Calculated properties

Compound  Symmetry  System  lab value  Method  Remark  Result
PtS2  P-3m1  sheet, 4 layers  -  rVV10  -  ionization energy 5.47 eV
Pt-Tl compound PtTl2  I4/mcm, No. 140  -  -  r²SCAN  -  near-Fermi-level density of states (DOS, window half-width ≈ 0.4 eV) 0.400 states/eV per atom
O4SiTi  C2, No. 5  -  -  GGA-PBEsol  -  calculated energy gap 3.90 eV
InAlSb2  Pmn21  neutral In-on-Al antisite, 32-atom cell, from the pure elements  -  PET-OMat-S (machine-learned potential)  -  energy of formation 0.05 eV
tungsten niobium silicide WNbSi4  I4_1/amd, No. 141  (001) surface, 12.0 Å thick  -  GGA-PBEsol  -  near-Fermi-level density of states (DOS, window half-width ≈ 0.2 eV) 0.440 states/eV per atom
Al3AsGaSb3  R3m, No. 160  -  -  PET-OMat-S (machine-learned potential)  -  C44 26.67 GPa; Voigt-Reuss-Hill Poisson ratio ν_VRH 0.256; hardness (Vickers, empirical estimate) 4.522 GPa; longitudinal acoustic velocity (polycrystalline average) 4.598 km/s; transverse acoustic velocity v_T in polycrystalline form 2.635 km/s; Debye temperature derived from elastic moduli 285.6 K
AlInPSb(11-20) slab  R3m, No. 160  6.5 Å thick  -  PBE+D3(BJ)  -  ionization energy 5.08 eV
tantalum silicide TaSi2  P3_112, No. 151  point defect H(i)^×, Si-rich case, periodic cell with 27 atoms  -  PET-OMat-S (machine-learned potential)  -  energy of formation 1.16 eV
KRb3NiHgO4  Amm2  -  -  PBE+U  doubtful: it includes the strain energy of another functional's geometry  formation energy referenced to the Amm2 phases of KRb3Ni2O4 and KRb3Hg2O4 -0.236 meV per atom
K2RbBi  Fm-3m  -  -  GGA-PBE  doubtful: the cell and its end members may not have kept one structure  formation energy referenced to the Fm-3m phases of Rb3Bi and K3Bi -16.72 meV per atom
fluorite-type CoSi2  Fm-3m  (111) surface, 12.4 Å film  CoSi2 (Fm-3m): work function = 4.4 eV (approximate mid-value of reported values)  DFT-LDA  -  workfunction 5.20 eV
magnesium zinc selenide MgZnSe2  P6_3mc, No. 186  (10-10) surface, 3.6 Å thick  -  PBE0@PBE  -  calculated smallest valence-to-conduction band gap at the same k-point 4.206 eV
L12 Au3Cu  -  -  -  GGA-PBE  doubtful  average electron speed at the Fermi level 8.138 10⁵ m/s
scandium copper aluminum oxide ScCu2AlO4  C2/m, No. 12  (010) surface, 4.5 Å thick  -  DFT-LDA  -  ionization energy 4.71 eV
SnSi3  R3  neutral Si-on-Sn antisite (site 3 of 3), 24-atom cell  -  GGA-PBE  -  calculated widest DOS gap near the Fermi level E_F 0.293 eV; calculated energy gap between occupied and unoccupied states 0.293 eV
silver chloride AgCl  -  slab model of the (001) surface, thickness: approx. 11 Å  -  r2SCAN+D4  -  EA 4.12 eV